DFT results

When a cubic NSc(0 0 1) slab (11.3 Å thick) is calculated with GGA-PBE, the E_vac − E_CBM is 3.52 eV.